* (011)-oriented RuTmCe surface (No. 62): r2SCAN surface energy per unit area 1.23 J m⁻²
* (100)-oriented Pd7Te surface (No. 225): r2SCAN surface energy per unit area 1.33 J m⁻²
* (130)-oriented Ga2NiCa surface (No. 63), treated as non-magnetic: r2SCAN surface energy per unit area 1.05 J m⁻²
* Ag2PbHgSe3S (Cm), (010) surface: r2SCAN+rVV10 surface energy per unit area 0.41 J m⁻²
* MoGa2 (P6222), (11-21) surface: r2SCAN surface energy per unit area 1.42 J m⁻²
* (101)-oriented Ru2LaB2 surface (No. 70): r2SCAN surface energy per unit area 1.78 J m⁻²
* (111)-oriented GaPtNi2 surface (No. 123): r2SCAN surface energy per unit area 1.65 J m⁻²
* (101)-oriented Al17O21N3 surface (No. 1): r2SCAN surface energy per unit area 2.06 J m⁻²